Simulation summary

[r2SCAN] Zn12Ag3Cu in P4/mmm: real part of the dielectric function at 633 nm = -25, imaginary part of the relative permittivity at 633 nm = 21
[r2SCAN] AuPtCa4 in C2/c: real part of the dielectric function at 633 nm = -9.7, imaginary part of the relative permittivity at 633 nm = 9.5
[r2SCAN] Zn6MgCa12 in Im-3: real part of the dielectric function at 633 nm = -10, imaginary part of the relative permittivity at 633 nm = 5.7
[r2SCAN] Sc4Pt7Ga6 in Im-3m: real part of the dielectric function at 633 nm = 2.3, imaginary part of the relative permittivity at 633 nm = 20
[r2SCAN] Ta7Fe3B8 in P6/mmm: real part of the dielectric function at 633 nm = 2.0, imaginary part of the relative permittivity at 633 nm = 21
[r2SCAN] AlZn5Mg6 in Cmmm: real part of the dielectric function at 633 nm = -20, imaginary part of the relative permittivity at 633 nm = 15
[r2SCAN] Pt9Ca3GeB2 in P-3m1: real part of the dielectric function at 633 nm = 0.88, imaginary part of the relative permittivity at 633 nm = 27
[r2SCAN+rVV10] AuEuSb in P63/mmc: real part of the dielectric function at 633 nm = 17, imaginary part of the relative permittivity at 633 nm = 22
[r2SCAN] AuIr3La2Si4 in P-4m2: real part of the dielectric function at 633 nm = -3.3, imaginary part of the relative permittivity at 633 nm = 11
[r2SCAN] CuIrZrMg in F-43m: real part of the dielectric function at 633 nm = 1.8, imaginary part of the relative permittivity at 633 nm = 13
[r2SCAN] Ag2RbCs2F7 in I4/mmm: real part of the dielectric function at 633 nm = -0.38, imaginary part of the relative permittivity at 633 nm = 0.46
[r2SCAN] Ga2Ru3La5 in I213: real part of the dielectric function at 633 nm = 6.1, imaginary part of the relative permittivity at 633 nm = 26